{"compound": "Ba2In5AlGa2", "space_group": "P-4m2", "method": "DFT-PBEsol", "near-Fermi-level density of states (DOS, window half-width ≈ 0.4 eV) [states/eV per atom]": 0.306, "ΔH_mix relative to Ba2In5Al3 (P-4m2) and Ba2In5Ga3 (P-4m2) [meV atom⁻¹]": -0.578}
{"compound": "V2SnO6", "space_group": "P-31m", "system": "neutral Li at an interstitial site, 27-atom cell", "method": "DFT-HSE06", "near-Fermi-level density of states (DOS, window half-width ≈ 0.4 eV) [states/eV per atom]": 0.115, "spin polarisation near the Fermi level [%]": 99.89, "total spin moment m_s of the cell [μ_B]": 7, "maximum atom-resolved spin moment [μ_B]": 0.977}
{"compound": "Y4AsSe3", "space_group": "Pm-3m", "method": "DFT-PBEsol", "near-Fermi-level density of states (DOS, window half-width ≈ 0.4 eV) [states/eV per atom]": 0.433}
{"compound": "Cr3Si-type Mo3Pt", "system": "Li dopant on a Pt site, 1 in 8", "method": "r2SCAN+SOC", "near-Fermi-level density of states (DOS, window half-width ≈ 0.4 eV) [states/eV per atom]": 0.903}
{"compound": "Pt4S2Se3Te3", "space_group": "Pm", "method": "rev-vdW-DF2", "near-Fermi-level density of states (DOS, window half-width ≈ 0.4 eV) [states/eV per atom]": 0.293}
{"compound": "AlB2", "space_group": "P6/mmm", "system": "Co substituting for Al, 1 in 18", "method": "MS0", "remark": "doubtful: the run may have ended in a false, metastable or unconverged electronic or spin state", "near-Fermi-level density of states (DOS, window half-width ≈ 0.4 eV) [states/eV per atom]": 0.155, "total spin moment m_s of the cell [μ_B]": 0.002, "maximum atom-resolved spin moment [μ_B]": 0.002}
{"compound": "SrCoGe2", "space_group": "R-3m", "method": "DFT-PBEsol", "near-Fermi-level density of states (DOS, window half-width ≈ 0.4 eV) [states/eV per atom]": 0.725, "spin polarisation near the Fermi level [%]": -10.85, "maximum atom-resolved spin moment [μ_B]": 0.354}
{"compound": "LuIr3B2", "space_group": "P6/mmm", "system": "neutral vacant B site, 36-atom cell", "method": "MS-PBEl", "near-Fermi-level density of states (DOS, window half-width ≈ 0.4 eV) [states/eV per atom]": 0.350}
{"compound": "CaMgZn2Al2", "space_group": "P-3m1", "system": "neutral vacant Zn site, 36-atom cell", "method": "r2SCAN+D3(BJ)-ATM", "near-Fermi-level density of states (DOS, window half-width ≈ 0.4 eV) [states/eV per atom]": 0.362}
{"compound": "MgScPt", "space_group": "P31m", "system": "Ag substituting for Mg, 1 in 9", "method": "DFT-PBEsol", "near-Fermi-level density of states (DOS, window half-width ≈ 0.4 eV) [states/eV per atom]": 0.740}
{"compound": "Zr4BN2", "space_group": "Cmcm", "system": "F dopant on a N site, 1 in 12", "method": "DFT-HSE06", "near-Fermi-level density of states (DOS, window half-width ≈ 0.4 eV) [states/eV per atom]": 0.281}
{"compound": "SnSTe", "space_group": "I41md", "system": "I dopant on a Te site, 1 in 8", "method": "DFT-HSE06", "near-Fermi-level density of states (DOS, window half-width ≈ 0.4 eV) [states/eV per atom]": 0.209}
{"compound": "WMoGeSi3", "space_group": "P4mm", "method": "DFT-PBEsol", "near-Fermi-level density of states (DOS, window half-width ≈ 0.4 eV) [states/eV per atom]": 0.157}
{"compound": "RhPt3", "space_group": "Pm-3m", "system": "Pd dopant on a Pt site, 16.7% Pd", "method": "rSCAN", "near-Fermi-level density of states (DOS, window half-width ≈ 0.4 eV) [states/eV per atom]": 1.555}
{"compound": "filled skutterudite LaPt4Ge12", "system": "neutral C at an interstitial site, 34-atom cell", "method": "DFT-HSE06", "near-Fermi-level density of states (DOS, window half-width ≈ 0.4 eV) [states/eV per atom]": 0.321}
{"compound": "Na2NbF6", "space_group": "P42/mnm", "method": "OFR2", "near-Fermi-level density of states (DOS, window half-width ≈ 0.4 eV) [states/eV per atom]": 0.898}